Simulation summary

| Crystal | Space group | Case | Functional | Result |
|---|---|---|---|---|
| Sc2InS | R-3m | - | r2SCAN+D3(BJ) | formation energy -1.40 eV per atom |
| LaPdGeN | P4/nmm | C substituting for N, 1 in 8 | rMS-RPBEl | density of states within about 0.4 eV of the Fermi level 0.367 states/eV per atom |